{"formula": "Sb2 Sr1 Ti1", "sg": "R-3m", "xc": "r2SCAN+rVV10", "volume [Å³ per atom]": 28.0}
{"formula": "La1 Sn1 Zn1", "sg": "P63/mmc", "xc": "r²SCAN", "volume [Å³ per atom]": 26.3}
{"formula": "Au1 Pt3", "sg": "R-3m", "xc": "r²SCAN", "volume [Å³ per atom]": 15.8}
{"formula": "Co2 N2 Ra1", "sg": "I4/mcm", "xc": "r²SCAN", "volume [Å³ per atom]": 17.3}
{"formula": "Mg3Co2Ga7", "sg": "C2/c", "xc": "r²SCAN", "volume [Å³ per atom]": 16.2}
{"formula": "Au5 Pd2 Zn5", "sg": "C2/m", "xc": "r²SCAN", "volume [Å³ per atom]": 15.7}
{"formula": "Ba1 O7 Ti2 Zn2", "sg": "Imm2", "xc": "r²SCAN", "volume [Å³ per atom]": 12.6}
{"formula": "Cl6 Fr2 Na1 Sc1", "sg": "Fm-3m", "xc": "r2SCAN+rVV10", "volume [Å³ per atom]": 28.8}